{"formula": "reaction MoHCp2* → MoCp2* + H* on Si-terminated Mo3Si(110)", "xc": "harmonic transition-state theory on r²SCAN+rVV10//rev-vdW-DF2", "remark": "the same calculation in rev-vdW-DF2 missed its lab check on barriers", "log10 kf(200 °C) in s⁻¹": 8.2, "log10 kf(300 °C) in s⁻¹": 9.3, "log10 kf(400 °C) in s⁻¹": 10.0, "log10 of the backward rate constant in site⁻¹ s⁻¹ at 300 °C and unit coverages": 9.3}
{"formula": "Pbcn Hf0.5Zr0.5O2 with 6.25% W on the cation sublattice and 3.12% of the cation sites left vacant for charge compensation", "case": "no applied stress, one SQS realization with cell contents Zr15Hf14W2O64", "xc": "r²SCAN+rVV10", "cell volume divided by the number of cation sites [Å^3]": 35.69}
{"formula": "an isolated pair of neutral Br and Sr atoms", "case": "lowest electronic state found, head-on collision, by centre-of-mass energy", "xc": "scalar-relativistic ωB97M-V", "remark": "not checked against measurements", "minimum approach distance at an energy of 1000 eV [Å]": 0.625, "minimum approach distance at an energy of 3000 eV [Å]": 0.4421}
{"formula": "otherwise H-covered 4H-SiC(0001)", "case": "reaction BH2* → BH* + H* (decomposition of an adsorbed fragment; the group's H moves to a surface Si atom that is two bonds from its site) at two neighbouring top atoms (Si-BH2 and bare Si), A = 0.98 nm² per surface cell", "xc": "r²SCAN+rVV10", "Bader charge of the reacting Si atom at the transition state [e]": 2.84, "Bader charge of the reacting B atom at the transition state [e]": 0.05, "Bader charge of the reacting H atom at the transition state [e]": -0.64}
{"formula": "Langmuir–Hinshelwood step MoBr4* + BH2* → MoBr3* + BH2Br* on Mo(110)", "xc": "optB88-vdW//rev-vdW-DF2", "remark": "the same calculation in rev-vdW-DF2 missed its lab check; only an estimate, as no saddle converged; a reactant or product has no intact minimum; further bonds break past the saddle", "barrier height from the separately adsorbed reactants [eV]": 0.72}
{"formula": "amorphous SiO2 film surface with an areal OH density of 4.1/nm²", "case": "reaction MoF6 → MoF5* + F* at a full inhibitor layer of butylphosphonic acid (bound by BuPO3H2 + OH* → PC4H10O3* + H2O; 3.4 per nm²), less one molecule per cell,, A = 1.45 nm² per cell", "xc": "rev-vdW-DF2//r²SCAN+rVV10", "remark": "not checked against measurements; an unconfirmed saddle; one patch of a glass that a learned potential made; the slab has a lower form", "ETS relative to the separated reactants [eV]": 0.81, "transition-state energy relative to the adsorbed state [eV]": 1.58}
{"formula": "formation of cyclo[CH2CH2CH2CH2CH2CH2CH2CH]* and H* from cyclo[CH2CH2CH2CH2CH2CH2CH2CH2]* on the Rh(111) facet", "xc": "harmonic transition-state theory on rev-vdW-DF2", "remark": "this method missed its lab check on barriers", "log10 kf(200 °C) in s⁻¹": 7.1, "log10 kf(300 °C) in s⁻¹": 8.1, "log10 kf(400 °C) in s⁻¹": 8.9, "log10 of the backward rate constant in site⁻¹ s⁻¹ at 300 °C and unit coverages": 8.3, "log10 of the reactive sticking coefficient at 300 °C": -0.9}
{"formula": "tetragonal P42/nmc HfO2 with Tb substituting 12.5% of the cation sites and charge-compensating vacancies on 3.12% of the O sites", "case": "no applied stress, one SQS realization with cell contents Hf28Tb4O62", "xc": "HSE06 hybrid DFT", "remark": "not checked against measurements; the tetragonal cell is distorted, and is tetragonal only on average", "shortest pseudocubic lattice parameter [Å]": 5.124, "second-longest pseudocubic lattice parameter [Å]": 5.128, "longest edge of the pseudocubic cell [Å]": 5.146}
{"formula": "gas-phase reaction ZnH(NEt2) → Zn(NEt2) + H", "xc": "ωB97M(2)//PBE0-D3(BJ)", "bond dissociation enthalpy (BDE) at 298 K [kJ/mol]": 347.3}
{"formula": "Ru(0001) with one hcp-bound O atom per four top-layer Ru atoms (2×2 periodicity)", "case": "surface O atom (bonded to 3 Ru, and to Al of the adsorbate; 0.1 Å above the adsorbate-free surface's top heavy atom) beside intact adsorbed AlMe2(OiPr), coverage = 0.99/nm2", "xc": "r²SCAN on r²SCAN+rVV10 geometries", "atoms-in-molecules (AIM) charge on O in the ground state [e]": -1.17, "final-state partial charge on O from Bader analysis, including the charge of the core hole [e]": -0.81}
{"formula": "gaseous ReBr4⁻", "case": "quintet, anion of: rhenium tetrabromide", "xc": "ωB97X-D3(BJ)", "ZPE correction [eV]": 0.082, "smallest harmonic wavenumber [cm^-1]": 24, "highest harmonic frequency [cm^-1]": 254}
{"formula": "a-GaZnO (Ga:Zn = 5:1)", "case": "O vacancy holding one H (charge 0; as H on metal; the missing O was bonded to 3 Ga; nearest metals Ga at 1.8 Å, Ga at 1.9 Å, Ga at 2.3 Å, Ga at 2.9 Å and Ga at 3.3 Å)", "xc": "HSE06 hybrid DFT", "remark": "not checked against measurements; a learned potential made the glass", "relative energy E_rel (zero at the mean of the two neighboring charge states, positive for a never-stable form) [eV]": 1.34}